Compound, Case, Functional, Effective coordination number of neodymium, Mean bond length at Nd sites [Å], Effective coordination number of zirconium, Mean bond length at Zr sites [Å], Effective coordination number of oxygen, Mean bond length at O sites [Å]
"P42/nmc-phase ZrO2 whose cation sites are 6.25% Nd and whose O sites are 1.56% vacant, the vacancies compensating the dopant", "clamped to the polar phase's (001) plane at 0% biaxial strain, in its own lowest orientation, one quasi-random Zr30Nd2O63 cell", r²SCAN+rVV10, 7.8, 2.394, 6.3, 2.144, 3.2, 2.154